crystal	system	theory	remark	result
bare (010) face of beta-Ga₂O₃	C atom (in C4H10Al; bonded to 2 H, C and Al, and to Ga of the surface) of reacted AlEt3 (split into C4H10Al (on Ga and O) and C2H5 (on Ga)), surface concentration Γ = 0.73 nm⁻²	r²SCAN+rVV10	the surface is metastable, as it has a lower form; other products may be lower	length of the shortest carbon–hydrogen bond 1.10 angstrom; C-H bond length (max) 1.11 angstrom; d_C-C 1.54 angstrom; r(C-Al) 2.15 angstrom; C(adsorbate)-Ga(surface) bond distance 2.13 angstrom; height above the topmost non-hydrogen atom of the adsorbate-free surface 1.8 angstrom
bare Ti(0001)	C atom (in C5H14NSi; bonded to 3 H and N) of reacted SiMe3(NMe2) (split into C5H14NSi (on Ti) and H (on Ti)), coverage 0.84 per nm²	r²SCAN+rVV10	other products may be lower	length of the shortest carbon–hydrogen bond 1.09 angstrom; C-H bond length (max) 1.10 angstrom; r(C-N) 1.48 angstrom; height above the topmost non-hydrogen atom of the adsorbate-free surface 3.1 angstrom